1. MoCr22C6 [Fm-3m]: GGA-PBE enthalpy of formation -0.05 eV atom⁻¹